Crystal & Space group & System & Theory & Remark & Result \\
\hline
ZrNiGe & P63mc & (11-20) surface, 6.1 Å film & r2SCAN & - & average nearest-neighbor distance 2.449 Å; slab thickness between the outermost nuclei 4.343 Å; shortest nearest-neighbor distance 2.406 Å \\
triclinic Zn$_{5}$HgSe$_{6}$ & P1 & - & r²SCAN+D3(BJ) & - & volume per atom 21.1 Å^3/atom \\
tetragonal CaAu$_{2}$In$_{2}$ & I4/mmm & - & HISS & - & calculated E$_{g}$ 0.00 eV \\
tetragonal NbVB & I4/mmm & (001) facet, 19.5-Å-thick slab & PBEsol & - & surface energy σ 3.37 J/m^2 \\
hexagonal ScAg$_{3}$Zn$_{2}$ & P6$_{3}$/mmc & (10$\bar{1}$0) facet, 11.6-Å-thick slab & r2SCAN & - & surface energy σ 1.21 J/m^2 \\
cubic Cu$_{4}$InSb & F$\bar{4}$3m & - & r2SCAN & - & lattice constant a 7.168 Å \\
orthorhombic SrThBr$_{6}$ & Pmma & two-dimensional (2D) nanosheet, 2-layer stack & r²SCAN+D3(BJ) & - & IP 6.97 eV \\
trigonal Li$_{2}$TiF$_{6}$ & P$\bar{3}$1m & - & SevenNet-0 (machine-learned potential) & - & heat of formation -3.21 eV/atom \\
tetragonal Y$_{5}$RhPd$_{4}$ & P4/mmm & - & PET-OMat-S (machine-learned potential) & - & K$_{0}$ 91 GPa \\
monoclinic Ta$_{5}$WC$_{6}$ & C2/m & Si-for-C substitution (SiC) (next to 4 Ta and 2 W), on 1 of 18 sublattice sites & PBEsol & doubtful & energy of substitution 3.15 eV \\
LaCu2InGe & P4/nmm & - & r2SCAN & - & heat of formation -0.54 eV/atom \\
trigonal Ba$_{6}$RhSb$_{2}$ & P31m & neutral Ba-site vacancy (VBa) (12-fold site), supercell size: 27 atoms & PBEsol & - & average displacement of first-nearest-neighbor atoms away from the defect site -0.033 Å; max. displacement of host atoms 0.673 Å \\
2H-CdI$_{2}$ & - & two-dimensional (2D) nanosheet, 3-layer stack & LDA & - & IP 6.34 eV \\
cubic RuRh$_{3}$ & Pm$\bar{3}$m & (111) facet, 8.7-Å-thick slab & r2SCAN & - & average nearest-neighbor distance 2.619 Å; slab thickness between the outermost nuclei 6.466 Å; shortest nearest-neighbor distance 2.587 Å \\
monoclinic Zr$_{2}$RhAu$_{6}$ & C2/m & (010) facet, 3.8-Å-thick slab & r2SCAN & - & calculated E$_{g}$ 0.00 eV \\
hexagonal Sc$_{3}$Sn$_{2}$Si$_{3}$ & P$\bar{6}$2m & - & MS2 & doubtful: it includes the strain energy of another functional's geometry & mixing energy relative to Sc$_{3}$Si$_{5}$ and Sc$_{3}$Sn$_{5}$ in the P$\bar{6}$2m structure 106.3 meV per atom \\